{"compound": "Al2PAs", "space_group": "Pmn21", "system": "neutral As-on-P antisite, 32-atom cell, from the pure elements", "method": "PET-OMat-S (machine-learned potential)", "formation energy [eV]": 0.31}